{"compound": "α-GaN", "system": "complex of Mg substituting for Ga and In substituting for Ga, charge -1, Cs symmetry, local vibrational mode: the 3rd highest of 3, in a phonon gap", "method": "r²SCAN", "fraction of the mode's kinetic energy localized on the defect's Mg atom": 0.38, "mode kinetic energy fraction on the top contributor of 3 nearby Ga atoms": 0.11, "normalized kinetic energy distribution (KED) weight of the Ga atom contributing 2nd most to the mode out of 3 nearby": 0.10, "mode kinetic energy fraction on N at 2.02 Å from the defect's Mg": 0.04, "fraction of the mode's kinetic energy on a nearby In atom": 0.04, "modal KE fraction (nearby Ga, 3rd highest value of 3)": 0.04}